formula; symmetry; case; functional; mean nearest-neighbor separation [angstrom]; height difference between the highest and lowest nuclei in the film [angstrom]; shortest interatomic contact [angstrom]
InAl4N2P3(11-20); R3m, no. 160; 3.6 Å film; HSE; 2.026; 2.794; 1.780
tin ditelluride(0001); P-3m1, no. 164; 17.1 Å film; GGA-PBEsol; 3.007; 14.58; 2.964